First-principles data

Compound & System & Method & d(Si-O) of the new bond, product [Å] & d(C-O) of the new bond, product [Å] \\
\hline
α-cristobalite SiO2(101) with single silanols (one OH per surface Si) at 4.9 per nm² & reaction O-SiMe3* + N2O → O-SiMe2(OMe)* + N2 (oxidant's insertion; following O-H* + SiMe3(NMe2) → O-SiMe3* + HNMe2; the grafted Si is bonded to one O of the surface), A = 1.63 nm² per surface cell & r2SCAN+rVV10 & 1.66 & 1.42 \\